Calculated properties

Task: estimate the ωB97M-V/C-PCM//B3LYP-D4 result for the aqueous cleavage of the Si-Si bond of SiH(OSiH3)(SiH3)-SiH3 (a cluster model of silicon's native oxide) by HF (plus 3 explicit H2O, etchant conc. 1 M, proceeding associatively) (remark: this method missed its lab check; the change with temperature is unreliable).
Answer: lg(k/s⁻¹) per bond from Eyring theory at 80 °C and c(etchant) = 1 mol/L -3.3

Q: What does DLPNO-CCSD(T)/CBS//B3LYP-D4 plus ωB97M-V/SMD solvation give for the aqueous cleavage of the Si-Si bond of SiH3-SiH3 (a cluster model of silicon) by water (direct mechanism in pure water, no adduct, 3 extra explicit H2O) (remark: this method missed its lab check; the change with temperature is unreliable)?
A: The log₁₀(k_TST/s⁻¹) per bond (pure H₂O, 80 °C) is -10.4 and the log₁₀(k_TST/s⁻¹) per bond (pure H₂O, 160 °C) is -7.4.

Q: What does LC-ωPBE-D3(BJ)/SMD//B3LYP-D4 give for Si–Cl bond scission via acid hydrolysis with H3O⁺(aq) in the post-halogen-etch silicon model cluster SiH2(SiH3)–Cl (plus 3 explicit H2O, etchant conc. 1 M, proceeding associatively) (remark: this method missed its lab check; the change with temperature is unreliable; probably too high, as the hydronium must stay beside the bond)?
A: The lg(k/s⁻¹) per bond from Eyring theory at 80 °C and c(etchant) = 1 mol/L is 1.1 and the lg(k/s⁻¹) per bond from Eyring theory at 160 °C and c(etchant) = 1 mol/L is 1.4.

Q: What does PBE0-D3(BJ)/SMD//B3LYP-D4 give for the reaction of the H2PO4⁻ anion with WO2(OH)–OWO2OH (model compound for WO3) that cleaves the W–O linkage in water (microsolvated by 3 extra waters, 1 mol/L etchant, metal binds the entering ligand first) (remark: this method missed its lab check; the change with temperature is unreliable; the metal has fewer neighbors than in many solids, so may react far more easily than its film; the metal may hold too few waters; ωB97M-V's barriers on metals are below measured ones; forms with a further bridge, which can be much lower, were left out)?
A: The lg(k/s⁻¹) per bond from Eyring theory at 80 °C and c(etchant) = 1 mol/L is 7.0 and the lg(k/s⁻¹) per bond from Eyring theory at 160 °C and c(etchant) = 1 mol/L is 8.2.

Q: What does r2SCAN-D4/SMD//B3LYP-D4 give for the aqueous cleavage of the Ga-O bond of Ga(OH)2(H2O)-OGa(OH)2(H2O) (a cluster model of Ga2O3) by oxalic acid (microsolvated by 3 extra waters, 1 mol/L etchant, metal binds the entering ligand first) (remark: this method missed its lab check; the change with temperature is unreliable; the metal has fewer neighbors than in many solids, so may react far more easily than its film; the metal may hold too few waters; ωB97M-V's barriers on metals are below measured ones; forms with a further bridge, which can be much lower, were left out)?
A: The lg(k/s⁻¹) per bond from Eyring theory at 80 °C and c(etchant) = 1 mol/L is 4.7.

Q: What does PBE0-D3(BJ)/SMD//B3LYP-D4 give for aqueous-phase Si–N bond breaking by H2SO4 in silicon nitride modeled by the Si(NH2)2F-NHSiH3 cluster (3 more waters included explicitly, 1 mol dm⁻³ etchant with its components already associated, proceeds associatively) (remark: this method missed its lab check; the change with temperature is unreliable; probably overstates the barrier, as another protonated group would leave first; ωB97M-V's Si-N barriers are far below those from measured etch rates)?
A: The log10 k (Eyring, per bond, k in s⁻¹, 80 °C, 1 M preassociated etchant) is 7.4 and the log10 k (Eyring, per bond, k in s⁻¹, 160 °C, 1 M preassociated etchant) is 8.7.

Task: estimate the LC-ωPBE-D3(BJ)/SMD//B3LYP-D4 result for the Ti–O cleavage reaction Ti(OH)3–OSi(OH)3 + HF + H3O⁺ in water (titanium silicate cluster model) (microsolvated by 3 additional H2O, c(preassociated etchant) = 1 mol/L, entering ligand first adds to the metal center) (remark: this method missed its lab check; the change with temperature is unreliable; the metal has fewer neighbors than in many solids, so may react far more easily than its film; the metal may hold too few waters; ωB97M-V's barriers on metals are below measured ones; forms with a further bridge, which can be much lower, were left out).
Answer: log10 k (Eyring, per bond, k in s⁻¹, 80 °C, 1 M preassociated etchant) 7.5

Task: estimate the LC-ωPBE-D3(BJ)/SMD//B3LYP-D4 result for the aqueous cleavage of the Si-C bond of Si(OH)3-CH(SiH3)2 (a cluster model of SiC or SiCO) by HF2⁻ (3 further explicit waters, etchant at 1 mol/L, associative path) (remark: this method missed its lab check; the change with temperature is unreliable).
Answer: lg(k/s⁻¹) per bond from Eyring theory at 80 °C and c(etchant) = 1 mol/L -9.0

Q: What does ωB97M-V/C-PCM//B3LYP-D4 give for the oxidative attack of CH3C(O)OOH on the Ge–H bond of the SiGe model cluster Ge(SiH3)2F-H in aqueous solution (3 extra explicit H2O, [etchant] = 1 M, multistep oxidation pathway) (remark: this method missed its lab check; the change with temperature is unreliable; B3LYP-D4 and ωB97M-V disagree, so the saddle may be misplaced; probably too high, as this functional overestimates saddles with a long O-O bond; ωB97M-V's barriers for Ge and SiGe are far above those from measured etch rates)?
A: The lg(k/s⁻¹) per bond from Eyring theory at 80 °C and c(etchant) = 1 mol/L is -7.9.

Q: What does PBE0-D3(BJ)/SMD//B3LYP-D4 give for the aqueous cleavage of the Si-O bond of SiF3-OAs(OH)2 (a cluster model of arsenic-doped oxide) by acid hydrolysis with H3O⁺ (3 further explicit waters, etchant at 1 mol/L, associative path) (remark: this method missed its lab check; the change with temperature is unreliable; probably too high, as the hydronium must stay beside the bond)?
A: The lg(k/s⁻¹) per bond from Eyring theory at 80 °C and c(etchant) = 1 mol/L is 3.3 and the lg(k/s⁻¹) per bond from Eyring theory at 160 °C and c(etchant) = 1 mol/L is 2.8.

Task: estimate the ωB97M-V/C-PCM//B3LYP-D4 result for Ge–Si bond oxidation in GeH(SiH3)F-SiH3 (SiGe cluster model) by aqueous H2O2 (3 extra explicit H2O, [etchant] = 1 M, multistep oxidation pathway) (remark: this method missed its lab check; the change with temperature is unreliable; ωB97M-V's barriers for Ge and SiGe are far above those from measured etch rates).
Answer: lg(k/s⁻¹) per bond from Eyring theory at 80 °C and c(etchant) = 1 mol/L -4.4